Simulation summary

isolated neutral Mn–In atom pair, lowest electronic state found
functional: scalar-relativistic r²SCAN
highest occupied orbital energy (0.7 Å apart): -4.69 eV
highest occupied orbital energy (0.8 Å apart): -4.89 eV
highest occupied orbital energy (0.9 Å apart): -4.96 eV
highest occupied orbital energy (1 Å apart): -3.98 eV
highest occupied orbital energy (1.1 Å apart): -4.61 eV
highest occupied orbital energy (1.2 Å apart): -4.77 eV

isolated neutral F–Hg atom pair, lowest electronic state found
functional: scalar-relativistic r²SCAN
highest occupied orbital energy (2 Å apart): -6.94 eV

isolated neutral As–Nb atom pair, lowest electronic state found
functional: scalar-relativistic r²SCAN
highest occupied orbital energy (1.3 Å apart): -3.49 eV
highest occupied orbital energy (1.4 Å apart): -3.91 eV
highest occupied orbital energy (1.5 Å apart): -4.18 eV
highest occupied orbital energy (1.6 Å apart): -4.19 eV
highest occupied orbital energy (1.8 Å apart): -4.60 eV
highest occupied orbital energy (2 Å apart): -4.84 eV

isolated neutral S–Hf atom pair, lowest electronic state found
functional: scalar-relativistic r²SCAN
highest occupied orbital energy (2 Å apart): -4.96 eV

isolated neutral Kr–Tl atom pair, lowest electronic state found
functional: scalar-relativistic r²SCAN
highest occupied orbital energy (2.4 Å apart): -2.59 eV
highest occupied orbital energy (2.6 Å apart): -2.65 eV
highest occupied orbital energy (2.8 Å apart): -2.71 eV
highest occupied orbital energy (3 Å apart): -2.76 eV
highest occupied orbital energy (3.25 Å apart): -2.80 eV
highest occupied orbital energy (3.5 Å apart): -2.84 eV

isolated neutral He–Ga atom pair, lowest electronic state found
functional: scalar-relativistic r²SCAN
highest occupied orbital energy (0.07 Å apart): -6.09 eV
highest occupied orbital energy (0.1 Å apart): -6.04 eV
highest occupied orbital energy (0.125 Å apart): -6.00 eV
highest occupied orbital energy (0.15 Å apart): -5.94 eV
highest occupied orbital energy (0.2 Å apart): -5.83 eV
highest occupied orbital energy (0.25 Å apart): -5.77 eV

isolated neutral Be–Bi atom pair, lowest electronic state found
functional: scalar-relativistic r²SCAN
highest occupied orbital energy (0.45 Å apart): -3.04 eV
highest occupied orbital energy (0.5 Å apart): -4.20 eV
highest occupied orbital energy (0.6 Å apart): -6.92 eV
highest occupied orbital energy (0.7 Å apart): -6.24 eV
highest occupied orbital energy (0.8 Å apart): -6.39 eV
highest occupied orbital energy (0.9 Å apart): -6.40 eV

an isolated pair of neutral C and Cl atoms, lowest electronic state found
functional: scalar-relativistic r²SCAN
highest occupied orbital energy (0.1 Å apart): -2.96 eV
highest occupied orbital energy (0.125 Å apart): -2.95 eV
highest occupied orbital energy (0.15 Å apart): -2.97 eV
highest occupied orbital energy (0.2 Å apart): -2.98 eV
highest occupied orbital energy (0.25 Å apart): -2.18 eV
highest occupied orbital energy (0.3 Å apart): -2.75 eV

isolated neutral N–Ar atom pair, lowest electronic state found
functional: scalar-relativistic r²SCAN
highest occupied orbital energy (0.1 Å apart): -3.14 eV
highest occupied orbital energy (0.125 Å apart): -3.27 eV
highest occupied orbital energy (0.15 Å apart): -3.46 eV
highest occupied orbital energy (0.2 Å apart): -3.76 eV
highest occupied orbital energy (0.25 Å apart): -3.87 eV
highest occupied orbital energy (0.3 Å apart): -3.86 eV

isolated neutral Mn–Rb atom pair, lowest electronic state found
functional: scalar-relativistic r²SCAN
highest occupied orbital energy (0.25 Å apart): -5.22 eV
highest occupied orbital energy (0.3 Å apart): -5.70 eV
highest occupied orbital energy (0.35 Å apart): -3.68 eV
highest occupied orbital energy (0.4 Å apart): -3.98 eV
highest occupied orbital energy (0.45 Å apart): -4.63 eV
highest occupied orbital energy (0.5 Å apart): -4.20 eV

Ga + Ga system (two neutral atoms in free space), lowest electronic state found
functional: scalar-relativistic r²SCAN
highest occupied orbital energy (0.6 Å apart): -7.43 eV
highest occupied orbital energy (0.7 Å apart): -7.36 eV
highest occupied orbital energy (0.8 Å apart): -7.55 eV
highest occupied orbital energy (0.9 Å apart): -5.84 eV
highest occupied orbital energy (1 Å apart): -5.42 eV
highest occupied orbital energy (1.1 Å apart): -5.71 eV

isolated neutral F–Pb atom pair, lowest electronic state found
functional: scalar-relativistic r²SCAN
highest occupied orbital energy (0.6 Å apart): -4.01 eV
highest occupied orbital energy (0.7 Å apart): -3.14 eV
highest occupied orbital energy (0.8 Å apart): -3.21 eV
highest occupied orbital energy (0.9 Å apart): -2.93 eV
highest occupied orbital energy (1 Å apart): -4.15 eV
highest occupied orbital energy (1.1 Å apart): -3.67 eV

isolated neutral Y–Cd atom pair, lowest electronic state found
functional: scalar-relativistic r²SCAN
highest occupied orbital energy (0.7 Å apart): -3.58 eV
highest occupied orbital energy (0.8 Å apart): -2.83 eV
highest occupied orbital energy (0.9 Å apart): -2.75 eV
highest occupied orbital energy (1 Å apart): -2.93 eV
highest occupied orbital energy (1.1 Å apart): -3.14 eV
highest occupied orbital energy (1.2 Å apart): -3.28 eV

isolated neutral B–Zr atom pair, lowest electronic state found
functional: scalar-relativistic r²SCAN
highest occupied orbital energy (0.4 Å apart): -4.04 eV
highest occupied orbital energy (0.45 Å apart): -3.70 eV
highest occupied orbital energy (0.5 Å apart): -3.19 eV
highest occupied orbital energy (0.6 Å apart): -2.52 eV
highest occupied orbital energy (0.7 Å apart): -2.25 eV
highest occupied orbital energy (0.8 Å apart): -2.22 eV

isolated neutral Rb–Y atom pair, lowest electronic state found
functional: scalar-relativistic r²SCAN
highest occupied orbital energy (1.3 Å apart): -3.53 eV
highest occupied orbital energy (1.4 Å apart): -2.90 eV
highest occupied orbital energy (1.5 Å apart): -2.55 eV
highest occupied orbital energy (1.6 Å apart): -2.66 eV
highest occupied orbital energy (1.8 Å apart): -2.53 eV
highest occupied orbital energy (2 Å apart): -2.53 eV

isolated neutral H–Hg atom pair, lowest electronic state found
functional: scalar-relativistic r²SCAN
highest occupied orbital energy (0.7 Å apart): -3.24 eV
highest occupied orbital energy (0.8 Å apart): -3.36 eV
highest occupied orbital energy (0.9 Å apart): -3.51 eV
highest occupied orbital energy (1 Å apart): -3.70 eV
highest occupied orbital energy (1.1 Å apart): -3.91 eV
highest occupied orbital energy (1.2 Å apart): -4.13 eV

isolated neutral Si–Sn atom pair, lowest electronic state found
functional: scalar-relativistic r²SCAN
highest occupied orbital energy (0.25 Å apart): -5.83 eV
highest occupied orbital energy (0.3 Å apart): -7.10 eV
highest occupied orbital energy (0.35 Å apart): -4.08 eV
highest occupied orbital energy (0.4 Å apart): -1.12 eV
highest occupied orbital energy (0.5 Å apart): -2.03 eV
highest occupied orbital energy (0.6 Å apart): -2.53 eV

an isolated pair of neutral Cu and Hf atoms, lowest electronic state found
functional: scalar-relativistic r²SCAN
highest occupied orbital energy (1.4 Å apart): -3.54 eV
highest occupied orbital energy (1.5 Å apart): -4.11 eV
highest occupied orbital energy (1.6 Å apart): -4.09 eV
highest occupied orbital energy (1.8 Å apart): -3.63 eV
highest occupied orbital energy (2 Å apart): -3.72 eV
highest occupied orbital energy (2.2 Å apart): -3.71 eV

an isolated pair of neutral Ar and Br atoms, lowest electronic state found
functional: scalar-relativistic r²SCAN
highest occupied orbital energy (1.8 Å apart): -3.49 eV
highest occupied orbital energy (2 Å apart): -5.07 eV
highest occupied orbital energy (2.2 Å apart): -6.39 eV
highest occupied orbital energy (2.4 Å apart): -7.24 eV
highest occupied orbital energy (2.6 Å apart): -7.37 eV
highest occupied orbital energy (2.8 Å apart): -7.48 eV

isolated neutral Ca–I atom pair, lowest electronic state found
functional: scalar-relativistic r²SCAN
highest occupied orbital energy (1.2 Å apart): -3.22 eV
highest occupied orbital energy (1.3 Å apart): -3.24 eV
highest occupied orbital energy (1.4 Å apart): -3.03 eV
highest occupied orbital energy (1.5 Å apart): -3.15 eV
highest occupied orbital energy (1.6 Å apart): -3.19 eV
highest occupied orbital energy (1.8 Å apart): -3.14 eV

isolated neutral Mn–Tc atom pair, lowest electronic state found
functional: scalar-relativistic r²SCAN
highest occupied orbital energy (2 Å apart): -3.55 eV

isolated neutral Si–Sc atom pair, lowest electronic state found
functional: scalar-relativistic r²SCAN
highest occupied orbital energy (0.15 Å apart): -5.19 eV
highest occupied orbital energy (0.2 Å apart): -4.75 eV
highest occupied orbital energy (0.25 Å apart): -4.41 eV
highest occupied orbital energy (0.3 Å apart): -3.82 eV
highest occupied orbital energy (0.35 Å apart): -1.95 eV
highest occupied orbital energy (0.4 Å apart): -2.12 eV

isolated neutral Be–Xe atom pair, lowest electronic state found
functional: scalar-relativistic r²SCAN
highest occupied orbital energy (2.6 Å apart): -4.56 eV
highest occupied orbital energy (2.8 Å apart): -4.86 eV
highest occupied orbital energy (3 Å apart): -5.11 eV
highest occupied orbital energy (3.25 Å apart): -5.35 eV
highest occupied orbital energy (3.5 Å apart): -5.51 eV
highest occupied orbital energy (3.75 Å apart): -5.62 eV

isolated neutral S–Ag atom pair, lowest electronic state found
functional: scalar-relativistic r²SCAN
highest occupied orbital energy (0.6 Å apart): -2.68 eV
highest occupied orbital energy (0.7 Å apart): -4.61 eV
highest occupied orbital energy (0.8 Å apart): -6.49 eV
highest occupied orbital energy (0.9 Å apart): -6.40 eV
highest occupied orbital energy (1 Å apart): -6.03 eV
highest occupied orbital energy (1.1 Å apart): -5.97 eV